DFT results

crystal & system & method & remark & log10 of the high-pressure-limit rate constant (cm³ molecule⁻¹ s⁻¹) at 100 °C & log10 of the high-pressure-limit rate constant (cm³ molecule⁻¹ s⁻¹) at 200 °C & log10 of the high-pressure-limit rate constant (cm³ molecule⁻¹ s⁻¹) at 300 °C & log10 of the high-pressure-limit rate constant (cm³ molecule⁻¹ s⁻¹) at 400 °C \\
\hline
gas-phase reaction TaH2I3 + H2 → TaH3I2 + HI & - & transition-state theory with Eckart tunneling on PW6B95-D3(BJ)//ωB97X-D3(BJ) & the same calculation in ωB97M-V missed its lab check on rates & -31.3 & -27.1 & -24.3 & -22.3 \\
gas-phase reaction MoCl2F3 + HF → MoClF4 + HCl & - & transition-state theory with Eckart tunneling on ωB97M-V//ωB97X-D3(BJ) & this method missed its lab check on rates & -13.3 & -13.3 & -13.3 & -13.3 \\
gas-phase oxidative addition of HF to Rh(CH2CHCH2)(CO)2 to form RhH(CH2CHCH2)F(CO)2 & - & transition-state theory with Eckart tunneling on ωB97M-V//ωB97X-D3(BJ) & this method missed its lab check on rates; may be far slower at low pressure & -34.5 & -29.9 & -26.9 & -24.8 \\
gas-phase formation of Sn(SiH3)(CH3)3 and SiH3CH3 from Sn(CH3)4 and Si2H6 by silylation & - & transition-state theory with Eckart tunneling on PBE0-D3(BJ)//ωB97X-D3(BJ) & not checked against measurements & -51.1 & -43.4 & -38.4 & -34.8 \\
gas-phase ligand exchange MoCp2Cl2 + SiH3N(CH3)2 → Mo(N(CH3)2)Cp2Cl + SiH3Cl & - & transition-state theory with Eckart tunneling on PBE0-D3(BJ)//ωB97X-D3(BJ) & not checked against measurements; part of the path wasn't followed, so the barrier may be higher & -37.4 & -33.1 & -30.3 & -28.3 \\
ligand-exchange pathway from InF3 + SiH2Cl2 to InHF2 + SiHCl2F in the gas phase & - & transition-state theory with Eckart tunneling on PW6B95-D3(BJ)//ωB97X-D3(BJ) & not checked against measurements; overstated, as the saddle lies below the reactants & -12.9 & -13.2 & -13.4 & -13.6 \\
ligand-exchange pathway from SiH(OCH3)3 + BH3 to SiH2(OCH3)2 + BH2OCH3 in the gas phase & - & transition-state theory with Eckart tunneling on r2SCAN-D4//ωB97X-D3(BJ) & not checked against measurements; overstated, as the saddle lies below the reactants & -13.3 & -13.5 & -13.6 & -13.7 \\
Ni(acac)2 + SiH2I2 → Ni(acac)I + SiH2IOC(CH3)(CHC(CH3)(O)) (gas phase) & acac: acetylacetonate & transition-state theory with Eckart tunneling on PW6B95-D3(BJ)//ωB97X-D3(BJ) & not checked against measurements; a ground state's spin is unsure; overstated, as the saddle lies below the reactants & -17.3 & -17.2 & -17.2 & -17.1 \\
insertion SiCl(CH3)3(g) + GeH2(g) → CH3GeH2SiCl(CH3)CH3(g) & - & transition-state theory with Eckart tunneling on PBE0-D3(BJ)//ωB97X-D3(BJ) & the same calculation in ωB97M-V missed its lab check on rates; may be far slower at low pressure & -22.9 & -21.1 & -19.8 & -19.0 \\
reaction of Si(CH3)2(N(CH3)2)(OH) with H2O in the gas phase to give Si(CH3)(N(CH3)2)(OH)2 and CH4 & - & transition-state theory with Eckart tunneling on PBE0-D3(BJ)//ωB97X-D3(BJ) & the same calculation in ωB97M-V missed its lab check on rates & -38.0 & -33.2 & -30.0 & -27.7 \\
the gas-phase abstraction Ta(CH3)3Cl2 + Cl → Ta(CH2)(CH3)2Cl2 + HCl & - & transition-state theory with Eckart tunneling on r2SCAN-D4//ωB97X-D3(BJ) & not checked against measurements; overstated, as the saddle lies below the reactants & -9.4 & -9.4 & -9.3 & -9.3 \\
gas-phase abstraction Rh(C2H4)2(acac) + Cl → Rh(CH3C(O)CHC(CH2)O)(C2H4)2 + HCl & acac: acetylacetonate & transition-state theory with Eckart tunneling on PW6B95-D3(BJ)//ωB97X-D3(BJ) & not checked against measurements; a lower saddle may exist; the pair may be trapped as a complex & -9.4 & -9.5 & -9.6 & -9.8 \\
the gas-phase ligand exchange IrCl3 + SiH2I2 → IrCl2I + SiH2ClI & - & transition-state theory with Eckart tunneling on ωB97M-V//ωB97X-D3(BJ) & not checked against measurements; overstated, as the saddle lies below the reactants; strong spin-orbit coupling is left out & -9.9 & -10.7 & -11.5 & -12.1 \\
protonolysis channel of the gas-phase NbI5 + CH3CH(CH3)OH reaction leading to Nb(CH3CH(CH3)O)I4 + HI & - & transition-state theory with Eckart tunneling on PBE0-D3(BJ)//ωB97X-D3(BJ) & the same calculation in ωB97M-V missed its lab check on rates & -15.5 & -15.6 & -15.6 & -15.6 \\
gas-phase reaction W(OH)3Cl3 + H2O → W(OH)4Cl2 + HCl & - & transition-state theory with Eckart tunneling on PBE0-D3(BJ)//ωB97X-D3(BJ) & the same calculation in ωB97M-V missed its lab check on rates; a lower saddle may exist & -22.0 & -20.4 & -19.3 & -18.5 \\
the gas-phase ligand exchange NbCp(CO)4 + AlH3 → NbH(CO)4 + AlH2Cp & - & transition-state theory with Eckart tunneling on PBE0-D3(BJ)//ωB97X-D3(BJ) & not checked against measurements; in ωB97M-V at 300 °C it's limited by the products' separation, so only an upper bound & -37.6 & -31.1 & -26.8 & -23.7 \\
formation of Mo(SiH3O)(SiH3)Cl3 from MoOCl3 and Si2H6 via gas-phase addition & - & transition-state theory with Eckart tunneling on PW6B95-D3(BJ)//ωB97X-D3(BJ) (ωB97X-V for some structures) & not checked against measurements; may be far slower at low pressure & -25.0 & -23.0 & -21.6 & -20.6 \\
gas-phase reaction MoH2Cp2 + cyclo[NHSiH2NHSiH2] → MoH(cyclo[NSiH2NHSiH2])Cp2 + H2 & second reactant: a molecular model of a silazane ring of two Si; surface modeled: silicon nitride & transition-state theory with Eckart tunneling on PW6B95-D3(BJ)//ωB97X-D3(BJ) & not checked against measurements; a structure keeps a stray imaginary mode & -47.1 & -40.3 & -35.9 & -32.7 \\
the gas-phase addition Mo((CH3)3CN)2Cl2 + CH3OH → Mo((CH3)3CNH)((CH3)3CN)(CH3O)Cl2 & - & transition-state theory with Eckart tunneling on r2SCAN-D4//ωB97X-D3(BJ) & not checked against measurements; may be far slower at low pressure & -18.8 & -18.1 & -17.6 & -17.2 \\
gas-phase reaction between SiCl(CH3)3 and GeH3 yielding Si(CH3)3 and GeH3Cl by abstraction & - & transition-state theory with Eckart tunneling on PBE0-D3(BJ)//ωB97X-D3(BJ) & - & -27.6 & -24.6 & -22.6 & -21.2 \\
ligand-exchange pathway from Ga(CH3)3 + SiF4 to Ga(CH3)2F + SiF3CH3 in the gas phase & - & transition-state theory with Eckart tunneling on ωB97M-V//ωB97X-D3(BJ) & not checked against measurements & -24.6 & -22.5 & -21.0 & -20.0 \\
the gas-phase abstraction MoH2(EtCp)2 + H → MoH2(cyclo[C(CHCH3)CHCHCHCH])(EtCp) + H2 & - & transition-state theory with Eckart tunneling on PBE0-D3(BJ)//ωB97X-D3(BJ) & not checked against measurements & -12.6 & -12.2 & -12.0 & -11.7 \\
Br + RhH(CO)4 → HBr + Rh(CO)4 (abstraction, gas phase) & - & transition-state theory with Eckart tunneling on ωB97M-V//ωB97X-D3(BJ) & not checked against measurements; in ωB97M-V at 300 °C it's limited by collisions, so only an upper bound; overstated, as the saddle lies below the reactants & -9.5 & -9.5 & -9.6 & -9.7 \\
protonolysis channel of the gas-phase ZrCl4 + (CH3)3CNH2 reaction leading to Zr((CH3)3CNH)Cl3 + HCl & - & transition-state theory with Eckart tunneling on ωB97M-V//ωB97X-D3(BJ) & this method missed its lab check on rates & -21.3 & -19.7 & -18.7 & -18.0 \\